Simulation summary

tetragonal Ga6InZn [P4/mmm] / GGA-PBEsol (remark: doubtful: the cell is unstable against strain in DFT) / elastic tensor component C11 51.99 GPa / elastic tensor component C12 72.68 GPa / elastic tensor component C13 56.64 GPa / elastic tensor component C33 57.68 GPa / elastic tensor component C44 5.23 GPa